DFT results

Compound & Symmetry & Theory & Result \\
\hline
ordered GaP0.6Sb0.4 & #44 & PET-OMat-S (machine-learned potential) & Voigt–Reuss–Hill shear modulus 38.31 GPa; VRH Young's modulus 94.48 GPa; ν_H 0.233; Vickers hardness (empirical model) 5.784 GPa; longitudinal acoustic velocity (polycrystalline average) 4.837 km s⁻¹; aggregate shear-wave velocity V_S 2.853 km s⁻¹ \\
K2TlCl3 & #71 & MACE-MPA-0 (machine-learned potential) & Voigt–Reuss–Hill shear modulus 8.66 GPa; VRH Young's modulus 22.33 GPa; ν_H 0.290; longitudinal acoustic velocity (polycrystalline average) 3.030 km s⁻¹; aggregate shear-wave velocity V_S 1.649 km s⁻¹; Debye temperature from elastic constants 169.4 K \\
ordered Ba0.5Sr0.5O & #123 & r2SCAN meta-GGA & Voigt–Reuss–Hill shear modulus 45.62 GPa; VRH Young's modulus 115.6 GPa; c11 142.0 GPa; c12 57.60 GPa; c13 48.61 GPa; c33 151.9 GPa \\
SnSi8C & #8 & DFT (PBEsol) & Voigt–Reuss–Hill shear modulus 57.05 GPa; VRH Young's modulus 142.6 GPa; ν_H 0.249; Vickers hardness (empirical model) 8.615 GPa; longitudinal acoustic velocity (polycrystalline average) 7.392 km s⁻¹; aggregate shear-wave velocity V_S 4.272 km s⁻¹ \\